{"compound": "Fe 5-mer on monolayer hexagonal BN", "system": "not reacted with the substrate", "method": "r²SCAN+rVV10", "remark": "this method missed its lab check", "ΔE(upright or heaped − flat-lying) [eV]": -1.27}
{"compound": "bare Ru(0001)", "system": "band of the torsion of CH3 bonded to three Ru (one mode per cell) at the reacting site after the step OMe* → O* + CH3* (earlier: OMe is adsorbed alone), 1.0 nm² cell", "method": "DFT-PBEsol", "remark": "such values missed their lab check in r2SCAN+rVV10; the product may have lower forms", "harmonic vibrational wavenumber ν̃ [cm⁻¹]": 502}
{"compound": "the reaction IrCl3* + Si* → IrCl2* + SiCl* on Si-terminated IrSi(011) (axes b < a < c) precovered with 7.6 Si per nm²", "system": "1.57 nm² cell", "method": "harmonic transition-state theory on rev-vdW-DF2", "remark": "this method missed its lab check on clean surfaces' barriers; an adsorbed state may be short-lived; it may split as it lands; the surface itself rearranges; may be too fast, as any rise to the separated fragments isn't counted", "log10 k_fwd (s⁻¹ per site, unit coverages) at 200 °C": 3.3, "log10 k_fwd (s⁻¹ per site, unit coverages) at 300 °C": 5.0, "log10 k_fwd (s⁻¹ per site, unit coverages) at 400 °C": 6.2}
{"compound": "reaction C2H4* → 2 CH2* on Si-terminated PtSi(011) (axes b < a < c) precovered with 15.8 Si per nm²", "system": "A = 1.58 nm²", "method": "harmonic transition-state theory on rev-vdW-DF2", "remark": "this method missed its lab check on clean surfaces' barriers; the surface itself rearranges; the layer rearranges into a higher form than its reference, and a lower one may exist; the barrier may be too high, as the path starts above the reactants' lowest state; the search may have missed a lower arrangement of the layer", "log10 of the forward rate constant in s⁻¹ at 200 °C": -10.7, "log10 of the forward rate constant in s⁻¹ at 300 °C": -6.4, "log10 of the forward rate constant in s⁻¹ at 400 °C": -3.4}
{"compound": "adlayer of CH3O on aluminum-terminated ZrAl3(110) with the D0₂₃ structure", "system": "A = 1.47 nm²", "method": "r²SCAN+rVV10//rev-vdW-DF2", "remark": "not checked against measurements; the surface itself rearranges; at best metastable in rev-vdW-DF2; may be far too high, as forms that rebuild the surface were set aside", "E_f/adsorbate (mean) at 12.2 per nm², gas references CH4, H2O and H2 [eV]": 0.04, "E_f/adsorbate (mean) at 16.3 per nm², gas references CH4, H2O and H2 [eV]": 0.99}
{"compound": "fluorinated monoclinic HfO2(001), with 7.6 bridging F per nm²", "system": "O atom (bonded to 2 H, and to Hf of the surface; donating an H bond to O) of intact adsorbed H2O, coverage 0.95 per nm²", "method": "HSE06 ΔSCF on r²SCAN+rVV10 geometries", "remark": "not checked against measurements; one of several forms of this termination; the surface is metastable, as it has a lower form", "O 1s core-level shift with respect to O bound to 2 H atoms in gaseous H2O [eV]": 0.19}
{"compound": "F⁻-induced Si–H bond scission in the SiGe model cluster SiH(GeH3)(OH)–H in water", "system": "with 3 extra explicit water molecules and 1 M etchant, via an associative route", "method": "DLPNO-CCSD(T)/CBS//B3LYP-D4 plus ωB97M-V/SMD solvation", "remark": "this method missed its lab check; no saddle was found, so a constrained structure stands in for it", "activation free energy from the separated reactants to the first transition state (Si–F bond formation) at 25 °C [kJ/mol]": 51.9, "ΔG_TS2 relative to the free reactants (Si-H breaking, T = 25 °C) [kJ/mol]": 93.4}
{"compound": "the reaction Si2H6* → SiH3SiH2* + H* on Si-terminated CoSi2(111) precovered with 0.7 iPr-dad per nm²", "system": "1.49 nm² cell, iPr-dad: 1,4-diisopropyl-1,4-diazabutadiene", "method": "optB88-vdW//rev-vdW-DF2", "remark": "the same calculation in rev-vdW-DF2 missed its lab check on clean surfaces' barriers", "E_a from the adsorbed reactant [eV]": 0.59, "transition-state energy relative to the separately adsorbed products [eV]": 1.45, "TS energy vs. gas-phase reactant [eV]": 0.01}
{"compound": "amorphous SiBCN network in which 8% of the atoms are hydrogen (simulation cell Si28B24N54C8H10)", "system": "reaction Si-N + HBr → Si-Br + H-N of one molecule with one Si-N bond, at one 1.78 Å bond picked for a low transition state, with the attacked Si bonded to 3 N and 1 C, and the leaving N to 3 Si at angles of 107° and 119° to the bond, in the product", "method": "r²SCAN+rVV10", "remark": "the glass is a bond-switching model; other bonds change too; the molecule splits at another bond first; the attacked bond doesn't fully break", "Si(attacked)–N(leaving) distance [Å]": 2.01, "Si–Br distance (attacked atom to the molecule's Br) [Å]": 2.39, "Br–H distance (Br from the molecule, H the transferred atom) [Å]": 2.42, "distance d(N–H) between the leaving and transferred atoms [Å]": 1.04}
{"compound": "Al3Sc", "space_group": "Pm-3m", "system": "interstitial bromine (Br_i), Br kicks out one Al and occupies its site, Br2 partial pressure of 1 bar, neglecting compound formation", "method": "PBEsol on rescaled r²SCAN geometries", "remark": "not checked against measurements", "log10 of the bromine solubility (atoms per host atom) at 100 °C": -59.3, "log10 of the bromine solubility (atoms per host atom) at 400 °C": -34.5, "log10 of the bromine solubility (atoms per host atom) at 800 °C": -23.0}
{"compound": "c-Si", "system": "boron–nitrogen defect pair (BSi–NSi), N↑ − N↓ equivalent to 0 μB at q = 0 and 1 μB at q = -1", "method": "DFT (r2SCAN)", "configuration-coordinate difference ΔQ between the q = 0 and q = -1 equilibrium geometries [amu^½ Å]": 0.66, "largest shift in atomic position between the relaxed 0 and -1 charge states [Å]": 0.07}
{"compound": "polar Pca2₁ phase of ZrO2 with 3.12 cat.% Ga and 3.12 cat.% V", "system": "mechanically free, single Zr30GaVO64 SQS, monodomain, long axis as 1, polarization as 3, sign of P taken from the fluorite reference", "method": "r²SCAN+rVV10", "remark": "not checked against measurements", "piezoelectric strain coefficient d33 [pm/V]": -2.5, "piezoelectric strain coefficient d31 [pm/V]": -5.9, "piezoelectric strain coefficient d32 [pm/V]": -3.2, "piezoelectric strain coefficient d15 [pm/V]": -6.3, "piezoelectric strain coefficient d24 [pm/V]": 10.8, "d33,f of a substrate-clamped film along the c axis [pm/V]": -5.05}
{"compound": "prereaction complex for the ligand exchange MoO2Cl2(g) + Ga(CH3)3(g) → MoO2(CH3)Cl(g) + Ga(CH3)2Cl(g)", "system": "multiplicity = 1", "method": "ωB97X-D3(BJ)", "d(Mo–Cl) for the bond broken by the reaction [Å]": 2.23, "Mo-Cl Mayer bond order (bond broken by the reaction)": 1.05, "d(Ga–C) for the bond broken by the reaction [Å]": 1.99, "Ga-C Mayer bond order (bond broken by the reaction)": 0.98, "Mo–C distance (bond formed in the reaction) [Å]": 3.47, "Mo-C Mayer bond order (bond formed by the reaction)": 0.06}
{"compound": "glassy Ga2O3", "system": "Ga atom (bonded to 4 O; 2.79 Å from the defect) at interstitial H (charge +1; as a hydroxyl; nearest metals Ga at 2.5 Å, Ga at 2.5 Å, Ga at 2.8 Å, Ga at 2.9 Å and Ga at 3.2 Å)", "method": "LAK on r²SCAN geometries", "remark": "such values missed their lab check; a learned potential made the glass; includes a lasting rearrangement of the glass", "⁷¹Ga QCC (C_Q) [MHz]": -21.2}
{"compound": "hydrogenated amorphous SiCN with 21 atomic percent hydrogen (simulated as Si46N32C26H28)", "system": "reaction Si-H + HBr → Si-Br + H2 of one molecule with one Si-H bond, at one 1.49 Å bond picked for a low product, with the attacked Si bonded to 1 H, 2 N and 1 C, and the leaving H to 1 Si, in the product", "method": "r²SCAN+rVV10", "remark": "the glass is a bond-switching model", "Si–Br distance (attacked atom to the molecule's Br) [Å]": 2.24}
{"compound": "α-cristobalite SiO2(101) with 4.9 single silanols per nm²", "system": "surface O atom (bonded to Si, and to Bi of the adsorbate; 0.4 Å below the adsorbate-free surface's top heavy atom) beside the adsorbed product of the step O-BiCl2* + Sb(SiMe3)3 → O-BiCl(Sb(SiMe3)2)* + SiMe3Cl (earlier: BiCl3 binds at O-H and loses Cl as HCl), coverage 0.61 per nm²", "method": "PBEsol ΔSCF on r²SCAN+rVV10 geometries", "remark": "its lab check passed, but had no case like this; the product may have lower forms; less sure, as electrons probably drifted into a level that the hole pulls down", "O 1s core ionization energy (relative to the vacuum level of the surface with no adsorbate, calibrated using one experimental peak) [eV]": 536.33, "ΔBE(O 1s) vs. the substrate peak [eV]": -1.62}
{"compound": "amorphous In-Ga-Zn oxide (In:Ga:Zn = 10:1:1)", "system": "O atom (bonded to 2 In and 1 Ga; 3.16 Å from the defect) at an O vacancy with one H 2.7 Å away (charge -1; as H on metal; the missing O was bonded to 3 In; the metals nearest to the vacant site are Ga at 1.6 Å, In at 2.1 Å, In at 2.1 Å, In at 2.2 Å and In at 3.9 Å)", "method": "DFT (r2SCAN)", "remark": "such values missed their lab check; a learned potential made the glass; it may ionize in a larger cell; metals trap two of the electrons, and in HSE06 such forms are almost never as stable as charge +1", "electric quadrupole coupling constant C_Q of the O-17 nucleus [MHz]": 6.43, "asymmetry parameter η of the electric field gradient tensor": 0.12}
{"compound": "TiSi2", "space_group": "Fddd", "system": "random distribution of Mg on the Ti sublattice, c = 11.9/100 per lattice site, or 36% relative to Ti sites only, static ions, directional average", "method": "LDA + Kubo-Greenwood on PBEsol geometries", "electrical resistivity in the T → 0 limit [uOhm cm]": 108, "residual electrical resistivity normalized by defect concentration [μΩ cm per % of sites]": 9.1}
{"compound": "SiHCl3* → SiCl3* + H* on the Ni-terminated (100) surface of δ-Ni2Si (b < a < c setting) with 2.9 PF3/nm² preadsorbed", "system": "A = 1.05 nm²", "method": "rev-vdW-DF2", "remark": "the layer rearranges into a higher form than its reference, and a lower one may exist", "breaking Si-H bond distance at the TS [Å]": 2.12, "magnitude of the TS imaginary frequency with the slab atoms held fixed [cm⁻¹]": 365, "net charge on the adsorbate at the saddle point (Bader partitioning) [e]": -0.11, "E_ZPE(TS) − E_ZPE(IS) [eV]": -0.04}
{"compound": "[Ca(SO4)(OH)(H2O)5]⁻ dissolved in water", "system": "distorted pentagonal bipyramidal, singlet, ligand bound by 1 sulfuryl O; ligand, in any protonation state: sulfate", "method": "ωB97M-V/SMD//B3LYP-D4 with no outer waters", "HOMO level [eV]": -9.685, "orbital energy of the possibly diffuse LUMO [eV]": 0.537, "ΔG_solv (implicit solvent) [kJ/mol]": -424.6, "electric dipole moment with respect to the center of mass [D]": 20.74}
{"compound": "Al", "space_group": "Fm-3m", "system": "Al-site In impurity at the 60° dislocation (b = 1/2⟨110⟩), dislocation with b = 1/2⟨110⟩ lying along ⟨110⟩ in the (111) slip plane, defect–image distance 8.5 Å along the line", "method": "r²SCAN on PBEsol geometries", "remark": "this method missed its lab check", "defect–dislocation binding energy, positive for attraction [eV]": 0.41}
{"compound": "a-In–Ga–Zn–O with cation ratio In:Ga:Zn = 1:1:4", "system": "In atom (bonded to 5 O; 3.81 Å from the defect) at an O vacancy holding one H (charge +1; as H on metal; the missing O was bonded to 1 In and 3 Zn; nearest metals Zn at 1.8 Å, Zn at 1.8 Å, Zn at 2.0 Å, In at 2.4 Å and Ga at 3.6 Å)", "method": "LAK on r²SCAN geometries", "remark": "such values missed their lab check, which had only other elements; a learned potential made the glass", "¹¹⁵In quadrupolar coupling constant C_Q [MHz]": 230}
{"compound": "wurtzite AlN", "system": "beryllium–sulfur defect pair (BeAl–SN), charge +1, spin 1/2, about Cs symmetry, nucleus: Al with 4 N at 1.89 to 1.90 Å, 1.9 Å from the atom with the most spin", "method": "hybrid DFT (HSE06)", "remark": "the isotropic part lacks core polarization", "smallest-magnitude principal value of the ²⁷Al hyperfine tensor [MHz]": -25.4, "intermediate-magnitude principal value of the ²⁷Al hyperfine tensor [MHz]": -27.5, "principal ²⁷Al hyperfine coupling of largest magnitude [MHz]": -28.2}
{"compound": "ordered Hf0.5Zr0.5O2", "space_group": "Pc", "system": "substitutional rhodium impurity at the hafnium site (RhHf), N↑ − N↓ equivalent to 0 μB at q = -1 and 1 μB at q = -2", "method": "DD-r²SCAN", "remark": "a lower electronic state was found; the host also self-traps holes; such values missed their lab check", "PL FWHM (0 K, hole capture, initial charge -2) [eV]": 0.54}
{"compound": "clean Ir(111)", "system": "surface Ir atom (bonded to 9 Ir, and to Ru of the adsorbate; 0.1 Å above the adsorbate-free surface's top heavy atom) beside the adsorbed product of the step RuO4 → RuO3* + O*, coverage 0.98 × 10¹⁴ cm⁻²", "method": "PBEsol ΔSCF on r²SCAN+rVV10 geometries", "remark": "its lab check passed, but had no case like this; the product may have lower forms", "binding energy of the Ir 4f7/2 photoemission line (zero at the Fermi level, calibrated using one measured line) [eV]": 60.56, "ΔBE(Ir 4f7/2) vs. the substrate peak [eV]": -0.25}
{"compound": "an extra S atom in amorphous Ru50Ta50", "system": "mean over cells, most stable site half filled in equilibrium with ideal triplet S2 gas", "method": "DFT (r2SCAN)", "remark": "not checked against measurements; a learned potential made the glass", "log₁₀(P_gas/1 bar) at T = 25 °C": -53.8, "log₁₀(P_gas/1 bar) at T = 100 °C": -41.0, "log₁₀(P_gas/1 bar) at T = 400 °C": -18.3}
{"compound": "corundum (Al2O3)", "system": "substitutional cadmium impurity at the aluminum site (CdAl), charge 0, spin 1/2, about C1 symmetry, nucleus: O with 3 Al at 1.87 to 2.01 Å and 1 Cd at 2.18 Å, with the most spin", "method": "DD-PBE0 on HSE06 geometries", "isotropic part of the ¹⁷O hyperfine tensor [MHz]": -45.4, "anisotropic ¹⁷O hyperfine coupling constant b (A∥ = a + 2b) [MHz]": -55.0, "¹⁷O C_Q [MHz]": -5.42, "net unpaired spin inside the atomic Voronoi polyhedron [electrons]": 0.325}
{"compound": "adsorbate-free InP(110)", "system": "band of the symmetric C-H stretch of CH3 bonded to N (one mode per cell) at the reacting site after the step SiMe3(NMe2) → SiMe3* + NMe2*, simulation cell of 1.5 nm²", "method": "r²SCAN+rVV10", "remark": "the product may have lower forms", "avg. bond length (stretching bonds) [Å]": 1.104, "bond-projected interatomic force constant in Cartesian coordinates [eV/Å²]": 26.3}
{"compound": "amorphous TiO2", "system": "reaction Ti-O + HBr → Ti-Br + H-O of one molecule with one Ti-O bond, at one 1.74 Å bond picked as typical, with the attacked Ti bonded to 6 O, and the leaving O to 2 Ti at an angle of 165° to the bond", "method": "PBE0-D3(BJ) on r²SCAN+rVV10 geometries", "remark": "the same calculation in r2SCAN+rVV10 missed its lab check on reaction energies; a learned potential made the glass; other bonds change too; the search is unsure in glasses with a metal; the molecule splits at another bond first; the attacked bond doesn't fully break", "E(product) − E(empty glass) − E(free molecule) [eV]": 1.44}
{"compound": "beta-Si3N4", "space_group": "P63/m", "system": "B on Si's site next to Hf on Si's site, charge 0, spin 1/2, about Cs symmetry, nucleus: N with 1 B at 1.56 Å and 2 Si at 1.73 to 1.74 Å, 2.5 Å from the atom with the most spin, mean of 2 alike", "method": "r²SCAN on HSE06 geometries", "¹⁴N nuclear quadrupole coupling constant [MHz]": -2.31, "net unpaired spin inside the atomic Voronoi polyhedron [electrons]": 0.053}
{"compound": "a-In–Ga–Zn–O with cation ratio In:Ga:Zn = 2:1:2", "system": "O atom (bonded to 3 In and 1 Zn; 3.76 Å from the defect) at interstitial H (charge -1; as a hydroxyl; nearest metals In at 2.6 Å, In at 2.7 Å, Ga at 2.7 Å, In at 2.8 Å and In at 3.0 Å)", "method": "LAK on r²SCAN geometries", "remark": "such values missed their lab check; a learned potential made the glass; it may ionize in a larger cell; metals trap two of the electrons, and in HSE06 such forms are almost never as stable as charge +1; includes a lasting rearrangement of the glass", "electric quadrupole coupling constant C_Q of the O-17 nucleus [MHz]": -2.84}
{"compound": "InGaZnO4", "space_group": "P2/m", "system": "nitrogen–tin defect pair (NO–SnIn), with cation ordering, the In site having 6 O at 2.19 Å on average and the O site 1 Ga + 3 In at 2.15 Å on average, spin moment 1 μB at charge +1 and 0 μB at charge 0", "method": "DFT (r2SCAN)", "remark": "the pair isn't bound at some charges", "configuration-coordinate difference ΔQ between the q = +1 and q = 0 equilibrium geometries [amu^½ Å]": 2.36, "largest shift in atomic position between the relaxed +1 and 0 charge states [Å]": 0.13}